Simulation summary

PBEsol gives VCr (Pm-3m) (remark: doubtful) an alloy formation energy referenced to the Im-3m phases of vanadium and chromium of -84.43 meV atom⁻¹.